Calculated properties

| crystal | case | theory | remark | F 1s BE (vs. E_vac of the adsorbate-free surface, one-point calibration to experiment) [eV] |
|---|---|---|---|---|
| a-SiO2 with CH3 bonded to surface Si at 4.1 groups/nm² | F atom (bonded to C of the surface) of reacted XeF2 (split into Xe (with no bond to the surface), CH3F (with CH3 from the slab, with no bond to the surface) and F (on Si)), surface coverage 0.69 nm⁻² | r²SCAN ΔSCF on r²SCAN+rVV10 geometries | its lab check passed, but had no case like this; one small patch, and a learned potential made the glass; other products may be lower | 691.34 |